crystal; space group; theory; remark; result
tetragonal carbon dioxide; P42/mnm; HSE06+D3; -; "computed minimum vertical band gap 8.740 eV; hole effective mass mh* harmonically averaged over directions 3.396 m₀"
tetragonal Yb-Ga-Al compound YbGa2Al2; I4/mmm; DFT (PBEsol); doubtful: two programs disagree under PBEsol; DOS within ~0.2 eV of EF 0.306 states/eV per atom
Al4NPAs2; P3m1; GFN1-xTB (tight binding); without LO-TO splitting; maximum zone-center phonon frequency (no LO-TO splitting) 568 cm-1
tetragonal calcium copper phosphide (CaCu4P2); P42/mnm; HSE06 hybrid DFT; -; DOS within ~0.4 eV of EF 0.107 states/eV per atom